Calculated properties

[EAM (force field)] Ag3Al5 (space group Amm2) (remark: doubtful: it relaxed to a cell whose proportions differ from the given one's by over 8%): Hill-averaged shear modulus G_H = 28.84 GPa, VRH-averaged elastic modulus E = 79.10 GPa, Poisson's ratio (Voigt–Reuss–Hill average) = 0.371, aggregate compressional wave velocity V_P = 4.967 km/s, aggregate shear-wave velocity V_S = 2.247 km/s, elastic Debye temperature θ_D = 295.4 K
[GGA-PBEsol] Lu2C3N6 (space group R32), under biaxial strain of +2.25% in the (10-10) plane, other dimensions fixed: ε_s = 10
[SOGGA11] PtAgCu (space group I4mm), fixed AuAgCu cell: density of states within about 0.2 eV of the Fermi energy = 0.415 states/eV per atom, ⟨v_F⟩ = 7.576 10⁵ m/s
[GGA-PBEsol] α-PbO2-type tin(IV) oxide (space group Pbcn), biaxially strained by +2.4% in the (001) plane (remark: doubtful): ε_s = 14 [measured: unstrained SnO2 (P42/mnm): static permittivity 9 (ceramic)]
[LDA] InAlTe3 (space group Cc): lowest q = 0 optical phonon frequency ν_opt (minus sign if imaginary) = 37.45 1/cm
[HSE] ZrNiSi (space group P4/nmm) (remark: doubtful: it includes the strain energy of another functional's geometry): formation energy = -0.9 eV atom⁻¹
[GGA-PBEsol] Cd8SeTe7 (space group P-42m): bulk modulus B = 43 GPa
[HSE] NiAs-type scandium monotelluride (space group P6_3/mmc), +1.5% [11-20] uniaxial strain: calculated bandgap = 0.0 eV
[r2SCAN+SOC] HfZr2In9 (space group Fmmm): volume per atom = 22 Å³ per atom
[LDA] SrMgPO4F (space group C2/c): calculated bandgap = 5.3 eV
[r²SCAN] RbIrTe2 (space group P-3m1): volume per atom = 30 Å³ per atom
[r2SCAN+D3(BJ)] K3NaTe4O10 (space group Pm): formation energy = -1.3 eV atom⁻¹
[r²SCAN] Pb6S5 (space group C2/m), biaxially strained by +1% in the (001) plane (remark: without LO-TO splitting): top zone-centre optical mode = 225 1/cm
[PBEsol on HSE06 bands + SOC] MgZnO2 (space group P-6m2): isotropic average of the electron mobility at T = 300 K = 226.0 cm² V⁻¹ s⁻¹, electron mobility in the ab plane at 300 K = 237.3 cm² V⁻¹ s⁻¹, electron mobility (∥ c, 300 K) = 203.3 cm² V⁻¹ s⁻¹
[optB86b-vdW] InB4PSb4 (space group I-4) (remark: doubtful: it includes the strain energy of another functional's geometry): formation energy = 0.3 eV atom⁻¹
[r²SCAN] Fe2CoB2 (space group P2/m): volume per atom = 9 Å³ per atom